Computed values

Q: What does HSE06 ΔSCF on r2SCAN+rVV10 geometries give for a Hf atom (bonded to 4 Cl, and to 2 O of the surface) of intact adsorbed HfCl4 on bare monoclinic HfO2(001) (coverage 0.95 per nm²) (remark: not checked against measurements; the surface is metastable, as it has a lower form; partly dissociated, with a bond stretched by over 18%; a bond of the surface opens; less sure for a transition metal in a compound)?
A: The Hf 4f7/2 core-level shift with respect to Hf bound to 4 Cl atoms in gaseous HfCl₄ is -1.86 eV.